Calculated properties

- rutile GeO2 in P42/mnm, As on Ge's site next to As on Ge's site, charge +1, spin 1/2, about C2v symmetry, nucleus: Ge with 6 O at 1.86 to 1.91 Å, 3.44 Å from the atom with the most spin, mean of 2 alike: r2SCAN on HSE06 geometries (remark: this charge is never the stable one) quadrupole coupling eQVzz/h of ⁷³Ge 16.4 MHz, net spin on the atom (in its Voronoi cell) 0.006 electrons